HSE06 predicts that rock-salt YSe (Fm-3m) (r2SCAN structure) (remark: the lattice has imaginary phonons at 295 K in one or more functionals) has a ballistic-limit conductance per cross-sectional area, current crossing the (001) plane of 0.637 ×10¹⁵ S/m², a ballistic-limit conductance per cross-sectional area, current crossing the (110) plane of 0.706 ×10¹⁵ S/m² and a ballistic-limit conductance per cross-sectional area, current crossing the (111) plane of 0.729 ×10¹⁵ S/m².

r2SCAN molecular dynamics gives a recoiling Al atom in AlN (P63mc) (wurtzite structure, bonded to 4 N, 192-atom cell at 0 K, kicked along [-0.7 1 -0.3 0.12], 50° from pointing at a bonded neighbour, on a line that passes 0.8 Å from the Al atom 3.0 Å ahead) a largest single-atom E_kin excluding the struck atom, following a recoil of 11.9 eV of 3.0 eV, a largest single-atom E_kin excluding the struck atom, following a recoil of 14.3 eV of 3.3 eV, a largest single-atom E_kin excluding the struck atom, following a recoil of 17.2 eV of 3.6 eV, a largest single-atom E_kin excluding the struck atom, following a recoil of 20.6 eV of 3.9 eV, a largest single-atom E_kin excluding the struck atom, following a recoil of 24.8 eV of 4.0 eV and a largest single-atom E_kin excluding the struck atom, following a recoil of 29.7 eV of 4.3 eV.

RPBE on r2SCAN geometries predicts that Co_N in ZrN (zirconium nitride) (Fm3̄m) (remark: not checked against measurements) has an E_sol(Co) vs. bulk Co and N₂ of 4.47 eV.

r2SCAN-D4//ωB97X-D3(BJ) gives gaseous PO(OMe) (name: methoxooxophosphorus) (remark: not checked against measurements) an IE_v of 10.55 eV, an adiabatic IE of 10.18 eV, an adiabatic electron affinity (EA_a) of 0.42 eV and a negative-ion vertical detachment energy of 0.83 eV.

HSE06 ΔSCF on r2SCAN geometries predicts that N_O-C_O in alpha-alumina (charge +3, atom: C with 1 N at 1.29 Å, 1 O at 1.47 Å and 2 Al at 2.18 to 2.22 Å, part of the defect) (remark: such values missed their lab check) has a C 1s XPS chemical shift vs. C on the Al site (q = +1) of -2.97 eV.

B2GP-PLYP-D3(BJ)//ωB97X-D3(BJ) gives the MoH₂Cl⁻ + Cl dissociation channel of electron attachment to an isolated MoH₂Cl₂ molecule (remark: not checked against measurements) a thermochemical onset at 0 K of 2.13 eV.

scalar-relativistic PBE0 predicts that an isolated pair of neutral Tc and Bi atoms (lowest electronic state found, relative to the separate atoms) (remark: not checked against measurements; lacks spin-orbit coupling, which matters here) has an E_int at R = 1.2 Å of 133.2 eV, an E_int at R = 1.3 Å of 88.72 eV, an E_int at R = 1.4 Å of 59.09 eV, an E_int at R = 1.5 Å of 39.35 eV, an E_int at R = 1.6 Å of 25.49 eV and an E_int at R = 1.8 Å of 9.515 eV.

r2SCAN + a Boltzmann size-effect model gives Cu₃Sn (P6₃/mmc) (single-crystalline, (101̄0) top surface, in-plane current with I ⟂ [0001], specularity parameter p = 0 at all surfaces) (remark: not checked against measurements; its bulk resistivity comes from a calculation that missed its lab check) a line resistivity at 295 K (5 nm CD, aspect ratio 1) of 23.0 uOhm cm, a line resistivity at 295 K (10 nm CD, aspect ratio 1) of 15.6 uOhm cm and a line resistivity at 295 K (20 nm CD, aspect ratio 1) of 11.6 uOhm cm.

ωB97M-V/SMD//B3LYP-D4 gives the cleavage of the Si–N bond of the silicon nitride cluster model Si(NH₂)₃-N(SiH₃)₂ by HF in aqueous solution (with 3 extra explicit water molecules and 1 M etchant, via an associative route) (remark: this method missed its lab check; probably overstates the barrier, as another protonated group would leave first; ωB97M-V's Si-N barriers are far below those from measured etch rates) a gas-phase ΔEel part of the activation Gibbs energy at 25 °C of 32.2 kJ/mol, an implicit solvation term in ΔG‡ (25 °C) of 45.6 kJ/mol, a zero-point vibrational energy (ZPVE) contribution to the Gibbs energy of activation at 25 °C of -10.3 kJ/mol, a thermal correction to ΔH‡ at 25 °C (ZPE not included) of -4.9 kJ/mol and an entropy term (-TΔS) of the free energy barrier at 25 °C of 11.8 kJ/mol.

r2SCAN+rVV10 gives one Xe atom in amorphous SiO2 of low density (at one cell's bottleneck, in a ring of 10 Si and 10 O atoms, centred 2.88 Å from the nearest atom of the undisturbed glass, closest contact Xe to O 3.08 Å) (remark: not checked against measurements; the glass is a bond-switching model; the top is approximate, as no saddle converged) a permeation barrier (highest point on the lowest-barrier path through the glass, relative to the free gas) of 0.23 eV, an activation energy for diffusion, from the most stable site to the top of the easiest path through the glass of 0.59 eV and a ΔZPE (permeation barrier) of 0.01 eV.

ωB97X-D3(BJ) predicts that the gas-phase ligand exchange MoOCl3 + SiH3N(CH3)2 → MoO(N(CH3)2)Cl2 + SiH3Cl has a length of the new molybdenum–nitrogen bond in the first reaction product of 1.88 Å, a MBO(Mo–N) for the new bond in the first product of 1.13, a Hirshfeld charge of Mo in the first product of 0.73 e, a length of the newly formed Si–Cl bond in the second product of 2.05 Å, a Mayer bond index for the Si-Cl bond formed in the second product of 1.13 and a charge on the silicon centre in the second product by Hirshfeld partitioning of 0.34 e.

r2SCAN+rVV10 predicts that pseudomorphic Pt on Ag(100) has a pseudomorphic strain of the layer relative to its own face-centred cubic (100) plane (positive when stretched) of 3.9 %.

RPBE//rev-vdW-DF2 gives Ir(cyclo[C(CH₂)CHCHCHCH])(cod)* → Ir(cod)* + cyclo[C(CH₂)CHCHCHCH]* on Ir(211) (cod: 1,5-cyclooctadiene) an activation energy (Ea) relative to the adsorbed reactant state of 0.25 eV.

LAK on r2SCAN geometries gives a Zn atom (bonded to 4 O; 3.11 Å from the defect) at an O vacancy holding two H (charge +2; as one H on metal and a hydroxyl; the missing O was bonded to 2 In, 1 Ga and 1 Zn; nearest metals Ga at 1.9 Å, Zn at 2.1 Å, In at 2.3 Å, In at 2.5 Å and Zn at 3.3 Å) in amorphous InGaZnO4 (cooled at 3 K/ps) (remark: such values missed their lab check; a learned potential made the glass) a zinc-67 quadrupolar coupling C_Q of 21.5 MHz.

transition-state theory on optB88-vdW//r2SCAN+rVV10 gives the reaction N-H* + HfCl4 → N-HfCl3* + HCl at a full inhibitor layer of benzenethiol (bound by PhSH + NH2* → C6H5S* + NH3; 3.4 per nm²) on NH₂/NH-terminated amorphous Si₃N₄ (4.3 NH₂/nm², 4.3 NH/nm²) (A = 1.16 nm², P = 10 Pa) (remark: not checked against measurements; its edge-sharing tetrahedra may be unusually reactive; one patch of a glass that a learned potential made; the slab has a lower form; with estimated vibrations) a log10 of net reaction events per site per second at 150 °C, disregarding competing reactions of -15.6, a log10 of net reaction events per site per second at 250 °C, disregarding competing reactions of -12.9 and a log10 of net reaction events per site per second at 350 °C, disregarding competing reactions of -11.1.

r2SCAN+rVV10 gives the (101) surface of rutile (P42/mnm) SnO2 (bare, lowest termination found) (remark: not checked against measurements) a surface energy of 1.93 J/m².

r2SCAN+rVV10 with HSE06 band edges predicts that interstitial Co in zinc-blende InP (F-43m) (remark: a lower state may be missing; a further charge may be stable) has a lowest stable defect charge state of 0.00 e.

PBEsol ΔSCF on r2SCAN+rVV10 geometries predicts that a surface Rh atom (bonded to 9 Rh, and to Cl of the adsorbate; level with the adsorbate-free surface's top heavy atom; one of 5 alike) beside reacted SiMeCl3 (split into CH3Cl2Si (on Rh) and Cl (on Rh)) on adsorbate-free Rh (111) facet (areal coverage of 1.01 per square nanometer) (remark: its lab check passed, but had no case like this; other products may be lower) has a Rh 3d5/2 binding energy (referenced to the Fermi level, calibrated to one measured line) of 306.86 eV and a Rh 3d5/2 BE shift from the substrate signal of -0.35 eV.

CCSD(T)//ωB97X-D3(BJ) predicts that the gas-phase ion-pair formation e⁻ + YF2 → YF⁺ + F⁻ + e⁻ (remark: not checked against measurements) has a thermochemical onset at 0 K of 9.53 eV.

RPBE predicts that a Si dangling bond (backed by two C and one N) near the interface of nitrided SiO2 on 4H-SiC(11-20) (0.6 Å into the 4H-SiC from interface 1, total charge 0, reaction: Si• + NH3 → Si-NH2 + H) (remark: one path at one site in one model; the bonds that change differ from those named; not checked against measurements) has a barrier for the forward reaction of 1.34 eV, a backward barrier of 0.01 eV and a reaction energy ΔEr (EFS − EIS) of 1.33 eV.

LDA predicts that zinc blende Zn₀.₆₇Mg₀.₃₃O doped with Ge on 2.08% of cation sites, charge-compensated by cation vacancies on 2.08% of cation sites (σ = 0, single SQS configuration, Zn₃₀Mg₁₆GeO₄₈) (remark: not checked against measurements) has an E − Ewz of 28.2 meV per formula unit.

PBEsol on HSE06 geometries gives Feᵢ-B_Si in Si (silicon) (charge +1, spin 2, about Cs symmetry, nucleus: Si with 1 B at 2.10 Å and 3 Si at 2.39 Å, 4.27 Å from the atom with the most spin) (remark: the isotropic part lacks core polarization) a ²⁹Si isotropic hyperfine coupling constant of -8.16 MHz and an anisotropic part b of the silicon-29 hyperfine interaction (where A∥ = a + 2b) of -1.13 MHz.

B2GP-PLYP-D3(BJ)//ωB97X-D3(BJ) gives the gas-phase electron-impact dissociative ionization e + RuCl₂(CO) → RuCl(CO)⁺ + Cl + 2e (remark: not checked against measurements) a thermochemical onset at 0 K of 11.95 eV.

r2SCAN+rVV10 gives anatase-phase TiO₂ in which hafnium replaces 4 of the titanium atoms in 8 formula units (single stress-free SQS cell, P21, axes as in undistorted anatase, a ≤ b) (remark: this method missed its lab check; the cell is polar, so this may be a frozen ferroelectric's response) a soft-mode frequency along the a axis of 39 1/cm, a frequency of the b-polarised soft phonon of 39 1/cm, a frequency of the c-polarised soft phonon of 94 1/cm, an a-axis soft-mode contribution normalized to the a-axis ionic dielectric constant of 0.17, a soft-mode fraction of the ionic dielectric constant along b of 0.17 and a c-axis soft-mode contribution normalized to the c-axis ionic dielectric constant of 0.14.

transition-state theory with Eckart tunneling on ωB97M-V//ωB97X-D3(BJ) gives the gas-phase ligand exchange NbI5 + SiH2Cl2 → NbClI4 + SiH2ClI (remark: not checked against measurements) a log10 per-collision reaction probability (HPL, 100 °C) of -16.5, a log10 per-collision reaction probability (HPL, 200 °C) of -14.3, a log10 per-collision reaction probability (HPL, 300 °C) of -12.8 and a log10 per-collision reaction probability (HPL, 400 °C) of -11.8.

ωB97X-D3(BJ) gives gaseous Ir(iPr-amd)(CO)2 (name: dicarbonyl(N,N'-diisopropylacetamidinato)iridium) a zero-point energy correction of 7.185 eV.

HISS + one-dimensional multiphonon theory with HSE06 coupling predicts that Hᵢ-Li_Ga in GaN (gallium nitride) (total magnetic moment 1 μB for q = 0 and 0 μB for q = -1) (remark: from an extrapolated curve; near or past the s-wave limit, so it only shows fast capture; such values missed their lab check badly, and real capture can be far faster) has a direct multiphonon hole capture cross-section at 300 K, charge state -1 of 8.3e-13 cm².

B2GP-PLYP-D3(BJ)//ωB97X-D3(BJ) gives the gas-phase dissociation TiCl4(NMe3) → TiCl3(NMe3) + Cl (remark: not checked against measurements) an energy required to break the bond at T = 0 K of 3.18 eV.

RPBE + a wind-force scattering model predicts that the hop of a host La atom into an adjacent La vacancy in LaSi₂ (lanthanum disilicide) (I4₁/amd) (migration path of 4.07 Å, initial-to-final site vector (0, -0.5, 0.25) in crystal coordinates) (remark: the same calculation in r2SCAN missed its lab check; may not be converged; its sign is often wrong in transition metals) has a K (= Z*w·ρ, j ∥ jump direction, negative along the electron flow) of -124 uOhm cm.

rev-vdW-DF2 gives the reaction Ru(CH2CHCH2)2(cod)(g) + 28 N2O(g) → Ru(s) + 14 CO2(g) + 11 H2(g) + 28 N2(g) (cod: 1,5-cyclooctadiene) (remark: this method missed its lab check, putting depositions too far uphill) an electronic contribution to the reaction energy of -62.49 eV, a thermodynamic driving force as ΔG of reaction at 200 °C, each gas at 1 bar of -81.96 eV, a thermodynamic driving force as ΔG of reaction at 300 °C, each gas at 1 bar of -85.34 eV and a thermodynamic driving force as ΔG of reaction at 400 °C, each gas at 1 bar of -88.80 eV.

rev-vdW-DF2 gives AlH2F adsorbed on Al/Rh-terminated RhAl(110) (remark: this method missed its lab check on binding energies) a harmonic Gibbs free energy of adsorption at 10 Pa and 200 °C of -1.91 eV, a harmonic Gibbs free energy of adsorption at 10 Pa and 300 °C of -1.67 eV and a harmonic Gibbs free energy of adsorption at 10 Pa and 400 °C of -1.44 eV.

B2GP-PLYP-D3(BJ)//ωB97X-D3(BJ) gives the gas-phase dissociative ionization e⁻ + GeFCl2 → GeFCl⁺ + Cl + 2 e⁻ (remark: not checked against measurements) a thermochemical onset at 0 K of 12.46 eV.